C-type Dy2O3, Cl in an interstitial position (Cl(i)) by r²SCAN with HSE06 band edges (remark: a lower state may be missing; the guest may have taken a host atom's site; a charge may not be stable; the host's gap may be too narrow; the carriers probably lie mostly on the host's atoms; 4f levels left out) → transition level above valence band (+1/0) 1.39 eV, transition level below conduction band (+1/0) 4.06 eV, transition level above valence band (0/-1) 1.59 eV, transition level below conduction band (0/-1) 3.86 eV
beta-Si3N4 in P63/m, C on N's site, charge 0, spin 1/2, on the N site with 3 Si at a mean 1.73 Å, about C3h symmetry, nucleus: N with 3 Si at 1.73 Å, 2.85 Å from the atom with the most spin, mean of 3 alike by PBEsol on HSE06 geometries → isotropic ¹⁴N hyperfine coupling a -0.89 MHz, axial ¹⁴N hyperfine coupling b (A∥ = a + 2b) -0.09 MHz, quadrupole coupling eQVzz/h of ¹⁴N -2.16 MHz, net spin on the atom (in its Voronoi cell) 0.000 electrons
InGaZnO4 quenched into the amorphous state at 3 K ps⁻¹, O atom (bonded to 1 In and 2 Ga; 3.24 Å from the defect) at an O vacancy (charge 0; the missing O was bonded to 1 In, 1 Ga and 2 Zn; nearest metals Zn at 1.4 Å, Zn at 1.7 Å, In at 2.3 Å, Ga at 2.7 Å and Ga at 3.1 Å) by DFT-r2SCAN (remark: such values missed their lab check; a learned potential made the glass; includes a lasting rearrangement of the glass) → quadrupole coupling C_Q of ¹⁷O 3.61 MHz, field-gradient asymmetry η 0.88
interstitial H in amorphous Ga-Zn oxide (Ga:Zn = 1:1), 162-atom sample no. 1, Fermi level at the conduction band minimum, against ½H2 by DD-PBE0 (remark: a learned potential made the glass; not checked against measurements) → formation energy at the most stable site (charge +1) 0.03 eV, formation energy at the most stable site (charge -1, counting only the hydride at -1) -0.79 eV
an extra H atom in amorphous Ti35Al15N50, mean over cells, without zero-point energy by PBEsol on rescaled r²SCAN geometries (remark: not checked against measurements; one hop may have a higher saddle; for H in metallic glasses such barriers are mostly above the measured ones; a learned potential made the glass) → activation energy of permeation (per atom, from H2 gas) 1.20 eV, activation energy of diffusion 1.89 eV
4H-SiC(000-1) with single-bilayer steps and hydrogen passivation everywhere but the reaction site, reaction SiH4(g) → SiH3* + H* (dissociative adsorption) at two neighbouring atoms of a step's edge (bare Si and bare Si), 2.62 nm² surface cell by RPBE//r²SCAN+rVV10 (remark: r2SCAN+rVV10 missed its lab check on barriers; a barrierless path may exist; a spin crossing wasn't calculated; its electronic state is in doubt) → reverse barrier 2.48 eV
interfacial Sn in the Cu(111)/N-TaN(0001) coincidence interface (N-terminated TaN, WC structure type), Γ = 1/0.66 atoms/nm², 4:3 interface supercell, twisted by 30°, TaN lattice strained -0.6% and -0.6% by DFT-r2SCAN (remark: this method missed its lab check; an idealized interface, with no sites tried inside the TaN; may not be fully relaxed; the fracture surfaces are metastable) → Rice-Wang change in the work of separation per solute atom (negative if embrittling) (solute on the Cu fracture surface) -1.56 eV, change in the work of separation per area (solute on the Cu fracture surface) -0.38 J/m²
Si(100)(2×1)-Cl, one Cl atop each dimer atom, etch step (*Ge)(*Si)(*SiCl)SiCl → the surface without it + SiCl2(g) (SiCl2 leaving, with its neighbour's Cl; Ge in place of one of the site's Si neighbours), 1.18 nm² surface cell by r²SCAN+rVV10 → Si-Cl distance at the transition state (a bond that the reaction forms) 2.07 Å, Si-Cl distance at the transition state (a bond that the reaction breaks) 3.46 Å, Si-Si distance at the transition state (a bond that the reaction breaks, shorter of two) 3.05 Å, Si-Si distance at the transition state (a bond that the reaction breaks, longer of two) 4.29 Å, Si-Ge distance at the transition state (a bond that the reaction breaks) 4.28 Å, lower bound on the transition state's imaginary frequency 34 cm-1